First-principles data

molybdenum (Mo) [No. 229], interstitial C paired with Mn substituting for Mo, periodic simulation cell of 108 sites; DFT-r2SCAN; Mn–C distance in the lowest-energy configuration found 1.85 angstrom